Computed values

Ag2ZnHfTe4 (space group I-42m, no. 121) by PBEsol → bulk elastic modulus 49 GPa
SrCaAu2Al2 (space group P-3m1, no. 164) by PBEsol → bulk elastic modulus 59 GPa
WCoGe (space group P63mc, no. 186) by HSE06 → bulk elastic modulus 201 GPa
MoAu2Ag (space group P4/mmm, no. 123) by MACE-MPA-0 (machine-learned potential) → bulk elastic modulus 149 GPa
GaAl6As7 (space group I-4m2, no. 119) by PBEsol → bulk elastic modulus 72 GPa
CdHfN2 (space group I-42d, no. 122) by MACE-MPA-0+D3(BJ) (machine-learned potential) → bulk elastic modulus 127 GPa
W2Ag2CuAl3 (space group P4mm, no. 99) by PET-MAD-S 1.6 (machine-learned potential) → bulk elastic modulus 163 GPa
GaAlTeSSe (space group P1, no. 1) by MACE-MPA-0 (machine-learned potential) → bulk elastic modulus 32 GPa
Mg2LaAs2 (space group P-3m1, no. 164) by HSE06 → bulk elastic modulus 66 GPa
Ti2PdCoZn2In2 (space group P-4m2, no. 115) by PET-OMat-S (machine-learned potential) → bulk elastic modulus 120 GPa
RuNiP (space group P-62m) by PBEsol → bulk elastic modulus 267 GPa
HfNbSn (space group I4mm, no. 107) by PBEsol → bulk elastic modulus 142 GPa